rVV10 gives a two-dimensional crystal of CrOCl (Pmmn) (2-layer) a valence band maximum below the vacuum level of 5.9 eV.
r²SCAN predicts that the (001) surface plane of MnP-type NiGe (8.8-Å-thick slab) has a work function φ of 4.6 eV.
r²SCAN gives the (001) surface plane of RuNi₂Si₆ (Immm) (11.7-Å-thick slab) (remark: doubtful: it includes the strain energy of another functional's geometry) a specific surface energy of 1.8 J m⁻².
DFT-LDA predicts that a sheet of PtTe2 has a valence band maximum below the vacuum level of 5.0 eV.
DFT-LDA predicts that the (100) surface of ScTaO4 (I-4m2) (3.9 Å film) (remark: doubtful: it includes the strain energy of another functional's geometry) has a specific surface energy of 0.9 J m⁻².
r2SCAN+rVV10 gives a neutral vacancy on the hafnium sublattice (V_Hf) (16-fold site) in Hf₃Ni₂Si₃ (Cmcm) (pure-element reservoirs, 48-atom supercell) (remark: doubtful: it includes the strain energy of another functional's geometry) an E_form of 4.1 eV.
GGA-PBEsol predicts that a neutral vacancy on the oxygen sublattice (V_O) (site 2 of 4) in ordered YTa₀.₅Nb₀.₅O₄ (C2) (supercell of 24 atoms) has an average outward movement of the atoms coordinating the defect site of 0.013 Å and a maximum host-atom displacement of 0.091 Å.
r²SCAN gives YNiAl (P-62m) a density of states N(E) averaged over approximately EF ± 0.4 eV of 0.685 states/eV per atom.